Computed values

* CdF$_6$Si (space group R$\bar{3}$): BEEF-vdW volume 13.3 Å3/atom
* Co$_7$Fe$_2$Ni$_3$ (space group Cm): BEEF-vdW electronic density of states near the Fermi level (within about 0.4 eV) 1.004 states/eV per atom, electron spin polarization in an energy window around E$_F$ -62.61 %, maximum site-projected spin moment 2.557 μ_B
* HgS$_2$TeZn$_2$ (space group Cm): TASK average electron effective mass 0.17 m_e
* AlBaO$_6$Ti$_2$ (space group Cm): MACE-MPA-0 (machine-learned potential) volume 11.4 Å3/atom
* AlHf$_7$N$_2$ (space group Fm$\bar{3}$m): LDA volume 16.8 Å3/atom
* beta-manganese dioxide (space group P4$_2$/mnm), under biaxial strain of +1.5% in the (001) plane, other dimensions fixed: MACE-MPA-0 (machine-learned potential) strain energy per atom 4.025 meV atom⁻¹, average in-plane stress (tensile positive) 4.173 GPa
* AlAsInP (space group P3m1): PBEsol computed E$_{gap}$ 0.80 eV
* FeGa$_5$Zr (space group P4/mmm): PBEsol volume 15.7 Å3/atom
* BrClGa$_2$Te$_2$ (space group P$\bar{1}$), P$\bar{1}$ ordering, 100% unlike pairs: HSE06+D3(BJ) (remark: doubtful: it includes the strain energy of another functional's geometry) relative energy vs. Cm ordering -0.439 meV atom⁻¹
* C2Cl4N3P (space group Cmcm), -3% uniaxial strain along [001]: mTASK (remark: doubtful) average electron effective mass 6.49 m_e
* AgScSe$_2$ (space group P3m1), cell parameters taken from AgAlSe$_2$: HSE06 computed E$_g$^dir 1.772 eV, directional harmonic mean hole mass ⟨1/m$_h$*⟩⁻¹ 0.300 m_e
* Au$_5$Ba$_2$PSb$_2$ (space group P$\bar{4}$m2): HSE06 (remark: doubtful: it includes the strain energy of another functional's geometry) formation enthalpy -0.49 eV per atom
* SeTiZr$_3$ (space group Pm$\bar{3}$m): SCAN volume 24.1 Å3/atom
* Cs3RbOI2 (space group Immm), -1% biaxial strain in the (001) plane: HSE06 lattice parameter a 5.679 Å, unit-cell parameter b 5.847 Å, c-axis length 19.25 Å, volumetric mass density 3.917 g/cm³, average nearest-neighbor distance 3.148 Å, minimum first-shell coordination distance d$_{min}$ of Rb 2.839 Å
* HgPbS$_2$ (space group P$\bar{4}$m2): HSE06 computed E$_{gap}$ 1.21 eV
* Heusler Co$_2$HfSn: LDA computed E$_{gap}$ 0.00 eV